Formula & Symmetry & Case & Theory & Remark & Result \\
\hline
amorphous In-Ga-Zn-O (In:Ga:Zn = 3:1:1) & - & O atom (bonded to 1 In, 1 Ga and 1 Zn at 1.88 to 2.12 Å), defect-free quenched configuration #1 & LAK on r2SCAN geometries & such values missed their lab check; a learned potential made the glass & ¹⁷O QCC (C_Q) 5.33 MHz \\
an O vacancy holding one H in amorphous InGaZnO4 of low density (4.75 g/cm³) & - & charge 0, with H bonded to Zn at 1.68 Å, In at 2.13 Å, and 2.69 Å from the nearest O & DFT-r2SCAN & a learned potential made the glass & Bader charge of H -0.46 e \\
the intermediate in the aqueous cleavage of the Si-O bond of Si(OSiH3)2F-OSiH3 (a cluster model of SiO2) by HO2⁻ (keeping its O-O bond) & - & 3 further explicit waters, etchant at 1 mol/L, associative path; at this point: adduct & ωB97M-V/SMD//B3LYP-D4 & - & Si(central)–O(leaving) Wiberg index 0.68; IAO charge on the central Si atom 1.89 e; IAO charge q(O) of the leaving atom -1.02 e \\
clean, fully strained Si0.75Ge0.25(001)-2×1, lattice-matched in plane to Si (strain −1.0%) & - & reaction Si2H6(g) → Si2H5* + H* (dissociative adsorption; Si2H5 goes to the Ge atom and H to the Si atom) at the two atoms of one dimer (bare Si and bare Ge), 2.36 nm² slab cell & rev-vdW-DF2//r2SCAN+rVV10 & r2SCAN+rVV10 missed its lab check on barriers; one random arrangement of the alloy & activation energy with respect to the adsorbed reactant 0.38 eV; ΔE_TS with reactants at infinite separation as reference -0.21 eV; reverse barrier 1.64 eV; E_a,overall (largest energy increase from any state to a later one) 0.38 eV \\
vapor-phase elimination of atomic Br from SbH2Br to give SbH2 & - & - & r2SCAN-D4//ωB97X-D3(BJ) & not checked against measurements & bond cleavage energy at 0 K 2.71 eV \\
[CeF5(H2O)2]⁻(aq) & - & heptacoordinate PBP geometry, S = 0 & ωB97M-V/SMD//B3LYP-D4 with no outer waters & - & minimum Ce–F Wiberg bond order 0.77; maximum Ce–F Wiberg bond index 0.83; Ce–O(water) Wiberg bond order 0.28 \\
CH3N(CH3)CHCHN(CH3)CH3* → CH3N(CH3)CHCN(CH3)CH3* + H* on Co(0001) & - & - & RPBE//rev-vdW-DF2 & - & apparent activation barrier, referenced to the gas-phase reactant 0.88 eV \\
bare Ru(0001) slab & - & Cl atom (bonded to 3 Ru of the surface) of reacted ClF3 (split into Cl (on Ru) and 3 × F (on Ru)), adsorption density 0.99 nm⁻² & r2SCAN ΔSCF on r2SCAN+rVV10 geometries & not checked against measurements; other products may be lower & work-function-corrected Cl 2p3/2 binding energy shift vs. Cl with 3 bonded F neighbours in ClF3 vapour (Φ of the adsorbate-free surface added) -8.88 eV; chlorine 2p3/2 chemical shift (initial-state part, relative to chlorine bonded to 3 F in ClF3 vapour, after adding the work function of the surface without adsorbates) -4.83 eV; core-hole screening part of ΔE_B(Cl 2p3/2) relative to Cl coordinated by 3 F in ClF3(g), with the adsorbate-free work function Φ added -4.05 eV \\
alpha-quartz germanium oxide & P3_121 & B substituting for O & DD-RSH-CAM & - & shortest B–O bond length, q = +3 1.30 Å; B off-site displacement, q = +3 2.90 Å; shortest B–O bond length, q = +1 1.30 Å; B off-site displacement, q = +1 2.52 Å; shortest B–O bond length, q = -1 1.28 Å; B off-site displacement, q = -1 0.33 Å \\
gold & Fm-3m & midpoint of the slip by 1/6[11-2] on (111), short supercell & RPBE on r2SCAN geometries & not checked against measurements & generalized stacking fault energy 62.4 mJ/m² \\
amorphous In-Ga-Zn-O (In:Ga:Zn = 10:1:1) & - & O atom (bonded to 3 In and 1 Zn; 2.22 Å from the defect) at an O vacancy (charge +2; the missing O was bonded to 3 In; nearest metals In at 2.3 Å, In at 2.5 Å, In at 3.0 Å, In at 3.2 Å and In at 3.5 Å) & HSE06 on r2SCAN geometries & such values missed their lab check; a learned potential made the glass & ¹⁷O QCC (C_Q) 2.78 MHz \\
clean (-111) surface of monoclinic HfO2 & - & ordered monolayer of the thiol C10H5F17S (R-SH → RS* + H*, R = 1H,1H,2H,2H-perfluorodecyl, H* on a surface anion), packing density 3.44 molecules/nm², 3 per supercell & optB88-vdW on rev-vdW-DF2 geometries & not checked against measurements; protons moved, so the layer isn't quite the equation's product & SAM formation energy per molecule vs the unfunctionalized surface and gas-phase precursor (negative if exothermic) -2.46 eV \\
otherwise H-covered 4H-SiC(0001) with bilayer steps & - & reaction C2H2(g) → C2H2* (addition to dangling bonds; one C atom bonds to each site) at an atom of a step's edge and a top atom bonded to it (bare C and bare Si), 2.62 nm² cell & HSE06-D3(BJ)//r2SCAN+rVV10 & r2SCAN+rVV10 missed its lab check on barriers & activation energy with respect to the adsorbed reactant 0.10 eV; ΔE_TS with reactants at infinite separation as reference -0.62 eV; reverse barrier 2.57 eV \\
Ni at the Σ3 (112)[1-10] symmetric tilt grain boundary (coherent twin) in bcc Mo & - & substituting for Mo, 1.37 solute atoms per nm² & DFT-r2SCAN & - & nearest-neighbour Ni–Mo spacing (minimum) 2.65 Å; net Bader charge of the Ni solute atom -0.51 e; GB expansion along the plane normal, referenced to the clean GB -0.05 Å \\
gallium zinc oxide (amorphous, 2 Ga per 1 Zn) & - & O atom (bonded to 3 Ga at 1.83 to 1.87 Å), defect-free quenched configuration #2 & LAK on r2SCAN geometries & such values missed their lab check; a learned potential made the glass & ¹⁷O QCC (C_Q) 5.17 MHz \\
OH-terminated amorphous SiO2 (4.1 OH nm⁻²) & - & reaction O-H* + AlMe3 → O-AlMe2* + CH4 (AlMe3 = trimethylaluminium) at a full inhibitor layer of acetic acid (bound by AcOH + OH* → C2H3O2* + H2O; 3.4 per nm²), 1.45 nm² slab cell, gas phase at 10 Pa & transition-state theory on optB88-vdW//r2SCAN+rVV10 & not checked against measurements; one patch of a glass that a learned potential made; the slab has a lower form; with estimated vibrations & Arrhenius activation energy of the reaction from the adsorbed state at 250 °C 1.02 eV; lg(k/s⁻¹) for the reaction starting from the adsorbed state, 250 °C 3.3; log10 of the reverse rate constant in s⁻¹ at 250 °C -12.8; Arrhenius-form activation energy for release of the gaseous product from the surface at 250 °C 0.12 eV; log10(k_des/s⁻¹) of the gaseous product at 250 °C 11.7; base-10 logarithm of the reactive sticking coefficient, 250 °C -3.9 \\
H2O2-mediated oxidation of the silicon model compound Si(SiH3)(OH)2–H at the Si–H bond in aqueous solution & - & microsolvated by 3 additional H2O, c(etchant) = 1 mol/L, oxidation in multiple steps & PBE0-D3(BJ)/SMD//B3LYP-D4 & this method missed its lab check; the change with temperature is unreliable & lg(k/s⁻¹) per bond from Eyring theory at 80 °C and c(etchant) = 1 mol/L -3.6 \\
epitaxial Ni strained to the in-plane lattice of Cu(110) & - & 1 ML coverage & r2SCAN+rVV10 & - & E_vac − E_F 4.53 eV; minimum first-layer–substrate Cu distance 2.41 Å; average Bader charge of the first-layer atoms 0.00 e; absolute Hirshfeld spin moment per atom of the top layer 0.79 μB; top-layer d-band center, ε_d − E_F -1.49 eV \\
Cu2As & P4/nmm & averaged over orientations, single crystal with fully diffuse surfaces & PBEsol + a Boltzmann size-effect model & not checked against measurements; its bulk resistivity comes from a calculation that missed its lab check & square-wire resistivity at 295 K and 5 nm linewidth 32.9 uOhm cm; square-wire resistivity at 295 K and 10 nm linewidth 22.7 uOhm cm; square-wire resistivity at 295 K and 20 nm linewidth 17.6 uOhm cm; square-wire resistivity at 295 K and 50 nm linewidth 14.7 uOhm cm \\
OH-terminated amorphous Al2O3 (7.2 OH nm⁻²) & - & reaction O-H* + WCl5 → O-WCl4* + HCl at a full inhibitor layer of aniline (bound by aniline + OH* → C6H6N* + H2O; 4.5 per nm²), less one molecule per cell,, 1.11 nm² slab cell, gas phase at 10 Pa & transition-state theory on optB88-vdW//r2SCAN+rVV10 & not checked against measurements; a surface atom is drawn up, over an unknown barrier; an unconfirmed saddle; one patch of a glass that a learned potential made; the slab has a lower form; with estimated vibrations & log10 of the site-normalised net rate (s⁻¹) at 250 °C, parallel reactions not considered -10.6; log10 of the site-normalised net rate (s⁻¹) at 400 °C, parallel reactions not considered -8.4; log10 of the site-normalised net rate (s⁻¹) at 550 °C, parallel reactions not considered -6.9 \\
the reactant complex of the gas-phase ligand exchange Ir(acac)(CO)2 + AlH3 → IrH(CO)2 + AlH2(acac) & - & singlet; acac: acetylacetonate & r2SCAN-D4//ωB97X-D3(BJ) & not checked against measurements & enthalpy minus the summed enthalpies of the isolated reactants, all at 298 K -68.8 kJ/mol \\
the gas-phase dissociative electron attachment e⁻ + SnS2 → SnS + S⁻ & - & - & CCSD(T)//ωB97X-D3(BJ) & not checked against measurements & thermochemical threshold E_th(0 K) 0.26 eV \\
amorphous In-Ga-Zn-O (In:Ga:Zn = 1:2:1) & - & Zn atom (bonded to 4 O; to 5 O without the defect; 2.51 Å from the defect) at an O vacancy holding one H (charge -1; as H on metal; the missing O was bonded to 1 In, 2 Ga and 1 Zn; nearest metals Ga at 1.8 Å, In at 2.0 Å, In at 2.2 Å, Zn at 2.5 Å and In at 3.2 Å) & DFT-r2SCAN & not checked against measurements; a learned potential made the glass; the structure isn't a minimum in HSE06; metals trap two of the electrons, and in HSE06 such forms are almost never as stable as charge +1; without the cell's charged background, about 0.2 eV higher per unit of positive charge; with the core hole its sign may differ & Zn 1s XPS binding energy shift (initial-state approximation) referenced to the mean of all Zn sites in the defect-free film 0.00 eV; ΔE_B(Zn 1s, initial state) with respect to the same site in the defect-free cell -0.28 eV \\
beta-Si3N4 & P63/m & Al on Si's site next to interstitial H, charge -1, spin 1/2, about Cs symmetry, nucleus: Al with 4 N at 1.83 to 1.84 Å, part of the defect, 2.59 Å from the atom with the most spin & DFT-HSE06 & this charge is never the stable one; the isotropic part lacks core polarization & ²⁷Al principal hyperfine constant A_ii (smallest in magnitude) -0.05 MHz; intermediate-magnitude principal value of the ²⁷Al hyperfine tensor -1.49 MHz; principal ²⁷Al hyperfine coupling of largest magnitude -1.90 MHz \\